vdW-DF run on Ni₃GeSi in P6̄m2, #187, (112̄0) surface plane, t_film = 11.4 Å finished: mean density of states in a window of roughly ±0.2 eV centred on EF = 0.534 states/eV per atom
r²SCAN+D3(BJ) run on In3Se in R-3m, (10-10) surface, 6.8 Å film finished: mean density of states in a window of roughly ±0.2 eV centred on EF = 0.304 states/eV per atom
HSEsol+SOC run on WIr₂Ga in P4/mmm, #123, (110) surface plane, t_film = 4.0 Å finished: mean density of states in a window of roughly ±0.2 eV centred on EF = 0.684 states/eV per atom
HSE06 run on RhCu5 in C2/m, (010) surface, 3.6 Å film finished: mean density of states in a window of roughly ±0.2 eV centred on EF = 0.374 states/eV per atom
mBEEF run on In6GaSn2 in C2/m, (001) surface, 10.1 Å film finished: mean density of states in a window of roughly ±0.2 eV centred on EF = 0.371 states/eV per atom
r²SCAN+SOC run on Rh₃Zn₂Sb in P3̄m1, #164 finished: mean density of states in a window of roughly ±0.2 eV centred on EF = 0.519 states/eV per atom
HSE06 run on CuAl3 in R-3m, (11-20) surface, 4.2 Å film finished: mean density of states in a window of roughly ±0.2 eV centred on EF = 0.325 states/eV per atom
PBEsol run on MnFeAl4 in P4/mmm, (101) surface, 11.3 Å film (remark: doubtful) finished: mean density of states in a window of roughly ±0.2 eV centred on EF = 0.600 states/eV per atom, near-EF spin polarization = -17.43 %, largest atomic spin magnetic moment = 2.714 Bohr magnetons